DFT results

- symmetric Σ9 (221)[1-10] tilt boundary with Mn-for-Ni substitution in NiAl (CsCl prototype), 1.35 solute atoms/nm²: DFT (r2SCAN) (remark: not checked against measurements; a lower structure may exist) segregation energy from the same sort of site in bulk NiAl (negative if bound) (most stable site) -0.57 eV